compound; symmetry; method; result
Nb₂Sr₃O₇(101) surface; I4/mmm, tetragonal; r²SCAN+rVV10; electron work function 2.21 eV
Al₂MgSiP₄; Pmn2₁, orthorhombic; DFT (r2SCAN); mean atomic volume 20.8 Å3/atom